Simulation summary

formula	space group	system	experimental value	functional	result
AlB$_{2}$N$_{3}$	Fmm2	-	-	r2SCAN+rVV10	lattice constant a 6.349 Å; cell parameter along the b axis 8.124 Å; c lattice constant 4.668 Å; mass per unit volume 2.500 g/cm³; average distance from each atom to its closest neighbor 1.512 Å
AlAs$_{3}$Ga$_{2}$	Cm	Cm order with 50% unlike pairs	-	GGA-PBEsol	lattice constant a 20.89 Å; cell parameter along the b axis 4.025 Å; c lattice constant 6.964 Å; mass per unit volume 4.706 g/cm³; average distance from each atom to its closest neighbor 2.461 Å; lattice angle β of the conventional cell 109.4 degrees
S$_{3}$SeSn$_{4}$Te$_{4}$	P3m1	-	-	rev-vdW-DF2	lattice constant a 3.927 Å; c lattice constant 24.62 Å; mass per unit volume 5.858 g/cm³; average distance from each atom to its closest neighbor 2.787 Å
Ba$_{3}$O$_{9}$W$_{2}$	R$\bar{3}$c	-	a = 10.14, c = 13.973 Å (Cs3Tl2Cl9 type, neutron powder diffraction)	LDA	lattice constant a 10.02 Å; c lattice constant 13.69 Å; mass per unit volume 7.723 g/cm³; average distance from each atom to its closest neighbor 2.079 Å; min. O–1NN distance 1.817 Å; longest O–X distance (X = first-shell neighbor) 2.067 Å
SnSiS2Se2	C2	+3% biaxial strain in the (001) plane	-	GGA-PBEsol	lattice constant a 8.403 Å; cell parameter along the b axis 9.732 Å; c lattice constant 5.697 Å; mass per unit volume 3.732 g/cm³; average distance from each atom to its closest neighbor 2.238 Å; min. Sn–1NN distance 2.452 Å
Al$_{3}$HfNi$_{3}$Zr$_{2}$	Amm2	+4.5% biaxial strain in the (001) plane	-	GGA-PBE	lattice constant a 3.665 Å; cell parameter along the b axis 12.41 Å; c lattice constant 6.621 Å; mass per unit volume 6.812 g/cm³; average distance from each atom to its closest neighbor 2.573 Å; min. Hf–1NN distance 2.708 Å
AsGa$_{4}$PSb$_{2}$	Cm	-	-	GGA-PBEsol	lattice constant a 13.63 Å; cell parameter along the b axis 4.127 Å; c lattice constant 7.142 Å; mass per unit volume 5.274 g/cm³; average distance from each atom to its closest neighbor 2.461 Å; lattice angle β of the conventional cell 100.1 degrees
CoFe$_{3}$Li$_{4}$O$_{8}$	C2/m	-	-	PBE+U	lattice constant a 10.30 Å; cell parameter along the b axis 5.885 Å; c lattice constant 5.091 Å; lattice angle β of the conventional cell 109.3 degrees
Ge$_{4}$Si$_{3}$Sn	R3m	-2.25% biaxial strain in the (0001) plane	-	GGA-PBE	lattice constant a 3.971 Å; c lattice constant 40.37 Å; mass per unit volume 4.461 g/cm³; average distance from each atom to its closest neighbor 2.436 Å; min. Sn–1NN distance 2.556 Å; longest Sn–X distance (X = first-shell neighbor) 2.672 Å
CuH$_{3}$Zn	Pm$\bar{3}$m	-	-	GGA-PBE	lattice constant a 3.518 Å; mass per unit volume 5.034 g/cm³; average distance from each atom to its closest neighbor 1.905 Å
Al$_{3}$As$_{3}$GaSb	Cm	-	-	LDA	lattice constant a 13.49 Å; cell parameter along the b axis 4.071 Å; c lattice constant 7.046 Å; mass per unit volume 4.335 g/cm³; average distance from each atom to its closest neighbor 2.458 Å; lattice angle β of the conventional cell 100.1 degrees
Al$_{2}$B$_{4}$N$_{5}$P	Cm	+0.8% biaxial strain in the (001) plane	-	rev-vdW-DF2	lattice constant a 14.30 Å; cell parameter along the b axis 2.842 Å; c lattice constant 9.240 Å; mass per unit volume 2.350 g/cm³; average distance from each atom to its closest neighbor 1.576 Å; min. P–1NN distance 1.841 Å
In$_{2}$N$_{5}$Sc$_{2}$Y	R$\bar{3}$m	-0.8% biaxial strain in the (0001) plane	-	GGA-PBEsol	lattice constant a 3.254 Å; c lattice constant 39.95 Å; mass per unit volume 6.507 g/cm³; average distance from each atom to its closest neighbor 2.283 Å; min. Y–1NN distance 2.365 Å; longest Y–X distance (X = first-shell neighbor) 2.365 Å
InGa2Al2N5	R3m	-1.6% biaxial strain in the (11-20) plane	-	r²SCAN	lattice constant a 3.179 Å; c lattice constant 39.10 Å; mass per unit volume 5.435 g/cm³; average distance from each atom to its closest neighbor 1.912 Å; min. Al–1NN distance 1.837 Å; longest Al–X distance (X = first-shell neighbor) 1.943 Å
Bi$_{3}$Eu$_{2}$Nd$_{3}$	P6$_{3}$/mcm	-	-	PBE+U	lattice constant a 9.582 Å; c lattice constant 6.776 Å
S$_{4}$Se$_{2}$Sn$_{2}$V	P3m1	-	-	PBE+D3(BJ)	lattice constant a 3.597 Å; c lattice constant 17.37 Å; mass per unit volume 4.900 g/cm³; average distance from each atom to its closest neighbor 2.541 Å
AlAsAuI	R3m	-0.8% biaxial strain in the (0001) plane	-	GGA-PBE	lattice constant a 4.147 Å; c lattice constant 22.66 Å; mass per unit volume 6.282 g/cm³; average distance from each atom to its closest neighbor 2.503 Å; min. Au–1NN distance 2.416 Å; longest Au–X distance (X = first-shell neighbor) 2.416 Å
FeNi$_{3}$Pt	I4mm	-	-	GGA-PBE	lattice constant a 2.619 Å; c lattice constant 17.76 Å; mass per unit volume 11.64 g/cm³; average distance from each atom to its closest neighbor 2.529 Å; min. Fe–1NN distance 2.508 Å; longest Fe–X distance (X = first-shell neighbor) 2.619 Å
Hf$_{3}$O$_{8}$Sn	P3m1	+1.6% biaxial strain in the (0001) plane	-	LDA	lattice constant a 6.371 Å; c lattice constant 10.00 Å; mass per unit volume 3.694 g/cm³; average distance from each atom to its closest neighbor 1.921 Å; min. Hf–1NN distance 1.906 Å; longest Hf–X distance (X = first-shell neighbor) 1.934 Å
K$_{3}$Nb$_{2}$O$_{9}$Ta	Cmmm	-1% uniaxial strain along [010]	-	GGA-PBEsol	lattice constant a 5.664 Å; cell parameter along the b axis 16.75 Å; c lattice constant 3.992 Å; mass per unit volume 5.509 g/cm³; average distance from each atom to its closest neighbor 2.149 Å; min. Nb–1NN distance 1.986 Å
21R-CSi	-	+0.75% uniaxial strain along [1-100]	unstrained CSi (21R, R3m): a = 3.079, c = 52.88 Å; unstrained CSi (phase not stated): density = 3.2 g/cm³ (fibre)	GGA-PBEsol	lattice constant a 3.097 Å; c lattice constant 52.86 Å; mass per unit volume 3.199 g/cm³; average distance from each atom to its closest neighbor 1.889 Å; min. C–1NN distance 1.888 Å; longest C–X distance (X = first-shell neighbor) 1.895 Å
Al$_{3}$In$_{3}$N$_{4}$P$_{2}$	P3m1	at 3 GPa	-	r²SCAN	lattice constant a 3.491 Å; c lattice constant 17.73 Å; mass per unit volume 4.822 g/cm³; average distance from each atom to its closest neighbor 2.098 Å; min. P–1NN distance 2.248 Å; longest P–X distance (X = first-shell neighbor) 2.406 Å
BeCdHgTe$_{3}$	P3m1	-0.75% uniaxial strain along [1-100]	-	GGA-PBE	lattice constant a 4.432 Å; c lattice constant 11.05 Å; mass per unit volume 6.193 g/cm³; average distance from each atom to its closest neighbor 2.652 Å; min. Te–1NN distance 2.424 Å; longest Te–X distance (X = first-shell neighbor) 2.836 Å
AlNO$_{4}$	I$\bar{4}$	-	-	GGA-PBEsol	lattice constant a 4.531 Å; c lattice constant 6.376 Å; mass per unit volume 2.663 g/cm³; average distance from each atom to its closest neighbor 1.441 Å